Calculated properties

Q: What does PBEsol give for a (110)-oriented surface of PtLa (space group Fm-3m) (12.6 Å film)?
A: The calculated band gap is 0.00 eV.
Experiment gives bulk PtLa (Cmcm) a band gap of 0 eV (a metal, no gap).

Q: What does HSE06 give for O incorporated on the N sublattice (O_N) in AlGa3N3P (space group R3m) (1 in 12) (remark: doubtful: it includes the strain energy of another functional's geometry)?
A: The substitutional energy is -2.40 eV.

Task: estimate the r²SCAN+rVV10 result for Cr incorporated on the Cu sublattice (Cr_Cu) in α-CuI2O6 (1 in 4).
Answer: total magnetization of the cell 5 μB and largest atomic spin magnetic moment 2.543 μB

Q: What does SCAN+rVV10 give for a (001) film of CrIr2 (about 8 Å thick ({0001} on the underlying hexagonal axes), with Au for the outermost Ir) (remark: doubtful)?
A: The WF is 5.32 eV.

Q: What does HISS give for the (100) surface of Pb4CdTe5 (space group C2/m) (7.7 Å film)?
A: The calculated band gap is 1.02 eV.

Q: What does MS-B86bl give for the (110) surface of BeGeSb2 (space group I-42d) (4.1 Å film)?
A: The valence band maximum below the vacuum level is 4.92 eV.

Task: estimate the optB88-vdW result for Al2GaPAs2 (space group C2/m).
Answer: N(E) within ~0.4 eV of E_F 0.389 states/eV per atom

Q: What does HSE06 give for a (001)-oriented surface of AlFrPo2 (space group C2/c) (12.3 Å film)?
A: The E_vac − E_CBM is 2.73 eV.